Calculated properties

| Crystal | Symmetry | System | Theory | Remark | Result |
|---|---|---|---|---|---|
| ScFe6Ga6 | C2/m | Si substituting for Ga (site 2 of 3), 1 in 12 | HSE | - | electronic density of states near the Fermi level (within about 0.4 eV) 0.353 states/eV per atom; spin polarisation near the Fermi level -18.83 %; total magnetic moment per cell 30.1 Bohr magnetons; largest local spin magnetic moment μ_spin 2.871 Bohr magnetons |
| ZnAl2SeTe3 | P1 | - | HSE | - | electron effective mass m* 0.22 mₑ |
| dhcp aluminium | - | - | r²SCAN | - | electronic density of states near the Fermi level (within about 0.4 eV) 0.363 states/eV per atom |
| CuAuSn | I4/mmm | - | HSE03 | - | calculated band gap 0.0 eV |
| tetragonal La2Zn7Ga | P-4m2, tetragonal | point defect Vac_Zn (q = 0) (site 2 of 5), periodic cell with 30 atoms | r2SCAN+SOC | - | electronic density of states near the Fermi level (within about 0.4 eV) 0.551 states/eV per atom |
| hexagonal Fe11Co | P-6m2, hexagonal | - | GGA-PBEsol | - | B_0 322 GPa |
| cubic tantalum(II) oxide | Pm-3m, cubic | - | GGA-PBEsol | - | electronic density of states near the Fermi level (within about 0.4 eV) 0.324 states/eV per atom |
| monoclinic Al2TaNbO8 | Cm, monoclinic | - | DFT-LDA | doubtful: it includes the strain energy of another functional's geometry | heat of formation -3.3 eV atom⁻¹ |
| monoclinic Ti6C2NO3 | C2/m, monoclinic | point defect Vac_C (q = 0), periodic cell with 36 atoms | HSE | - | electronic density of states near the Fermi level (within about 0.4 eV) 0.341 states/eV per atom |
| hexagonal AlB2N3 | P63mc, hexagonal | - | sX-LDA | - | calculated largest energy gap near the Fermi level 4.965 eV; calculated HOMO-LUMO energy gap ΔE_HL 4.965 eV |
| monoclinic TiReMoS3Se3 | Cm, monoclinic | - | HSE06+D3(BJ) | - | electronic density of states near the Fermi level (within about 0.4 eV) 0.117 states/eV per atom |
| monoclinic Sb5Se5S2 | C2/m, monoclinic | (100)-oriented surface, 6.6 Å slab | r²SCAN | doubtful: it includes the strain energy of another functional's geometry | surface energy 0.3 J/m² |
| cubic LaYAgCu | F-43m, cubic | (110)-oriented surface, 5.1 Å slab | HSE | - | calculated band gap 0.0 eV |
| Al2Si2O7 | - | (010) film, about 12 Å thick (on the ordered crystal's own axes), with Ga for the outermost Al | HSE | - | ionization potential 8.6 eV |
| Mo2SiGe3 | Cm | - | HSE | doubtful: it includes the strain energy of another functional's geometry | heat of formation -0.3 eV atom⁻¹ |
| tetragonal Ti2V2Ir | I4/mmm, tetragonal | - | OFR2 | - | calculated band gap 0.0 eV |
| chalcopyrite copper aluminium diselenide | - | point defect Pd_Al, on 1 of 10 sublattice sites | GGA-PBEsol | doubtful: the moment doesn't fit the electron count, so bands are partly filled on this k-mesh | total magnetic moment per cell 0.750 Bohr magnetons; largest local spin magnetic moment μ_spin 0.213 Bohr magnetons |
| hexagonal La3RhPt2Sn3 | P-62m, hexagonal | - | GGA-PBEsol | - | heat of formation -1.1 eV atom⁻¹ |
| hexagonal Sc8Te | P-62m, hexagonal | point defect B_i (q = 0), 27-site supercell, μ_Sc at the Sc-rich limit | HSE | doubtful: it includes the strain energy of another functional's geometry | energy of formation -0.1 eV |
| monoclinic Hf3NiSi3 | C2/m, monoclinic | - | r²SCAN | - | unit-cell edge length a 9.725 Å; lattice constant b 3.804 Å; unit-cell parameter c 12.79 Å |
| BaPbVO4 | Cmcm | - | optPBE-vdW | - | magnetization M 0.1 Bohr magnetons per atom |
| triclinic Co6PtNi2Al3 | P-1, triclinic | point defect Pd_Ni, on 1 of 4 sublattice sites | MACE-MPA-0 (machine-learned potential) | - | substitution energy 0.0 eV |
| hexagonal IrCo | P-6m2, hexagonal | (11-20)-oriented surface, 7.9 Å slab | DFT-LDA | - | electronic density of states near the Fermi level (within about 0.2 eV) 1.872 states/eV per atom; spin polarisation near the Fermi level -26.69 %; largest local spin magnetic moment μ_spin 1.661 Bohr magnetons |
| hexagonal Mn6Co6WGe5 | P-62m, hexagonal | middle impurity pair | HSE | - | electronic density of states near the Fermi level (within about 0.4 eV) 0.292 states/eV per atom; spin polarisation near the Fermi level -19.12 %; largest local spin magnetic moment μ_spin 3.779 Bohr magnetons |
| GeSi2 | P63/mmc | Sb substituting for Ge, 1 in 12 | GGA-PBEsol | - | substitution energy 0.9 eV |
| L12 TiPd3 | Pm-3m | Pt substituting for Pd, 2.08% Pt | r²SCAN | - | electronic density of states near the Fermi level (within about 0.4 eV) 0.815 states/eV per atom |
| BaCuGa2 | Cmcm | (001) surface, 7.1 Å film | EV93 | - | electronic density of states near the Fermi level (within about 0.2 eV) 0.784 states/eV per atom |
| layered perovskite SRO214 | I4/mmm, tetragonal | point defect Cl_O (next to 1 Ru), on 1 of 20 sublattice sites | GGA-PBEsol | - | electronic density of states near the Fermi level (within about 0.4 eV) 0.464 states/eV per atom |
| triclinic CuClI | P-1, triclinic | (100)-oriented surface, 8.1 Å slab | HSE | - | electronic density of states near the Fermi level (within about 0.2 eV) 0.723 states/eV per atom |
| NbVCu2Ge4 | P4mm | Mo substituting for V, 1 in 4 | vdW-DF3-opt1 | - | electronic density of states near the Fermi level (within about 0.4 eV) 0.335 states/eV per atom |
| Ti2Pt3Cu3 | R32 | (10-10) surface, 8.1 Å film | HSE12s | - | work function Φ 4.4 eV |
| CuZnAs | Cmc21 | S substituting for As, 1 in 8 | MS1 | doubtful: it includes the strain energy of another functional's geometry | substitution energy 0.4 eV |